## Fddd TiSi2(010) on Pmc21 AlGaN2(100) [wurtzite (11-20)]
r2SCAN+rVV10 results
remark: this method failed a lab check: work of separation
work of separation: 2.46 J/m²